formula; theory; remark; result
SnSb2Te4(0001) with an ε-GaSe(0001) overlayer; r2SCAN+rVV10; -; "ideal work of separation (W_sep) 0.218 J m⁻²; minimum interfacial distance 3.74 Å; interface dipole barrier -0.0225 eV"
GeS(100) with a PbZrO3(011) overlayer; r2SCAN+rVV10; -; "ideal work of separation (W_sep) 0.455 J m⁻²; minimum interfacial distance 1.98 Å; interface dipole barrier -0.545 eV"
FeF2(001) with a WC(10-10) overlayer; r2SCAN+rVV10; this method failed a lab check: work of separation; ideal work of separation (W_sep) 1.57 J m⁻²
P4/mmm MnPt(110) on R-3m RbLuSe2(0001); r2SCAN+rVV10; this method failed a lab check: work of separation; ideal work of separation (W_sep) 0.422 J m⁻²